DFT results

According to r²SCAN, the Mo-Rh-Pt compound Mo$_2$Rh$_5$Pt (Amm2, No. 38) has a states at Fermi level with spin-orbit coupling of 0.84 per eV per atom.
At the r²SCAN level, the La-Pd-Pt compound LaPdPt$_4$ (F$\bar{4}$3m, No. 216) shows a states at Fermi level with spin-orbit coupling of 0.37 per eV per atom.